Computed values

1. LaCdO (P4/nmm), (001) surface: r2SCAN surface energy per unit area 0.81 J/m2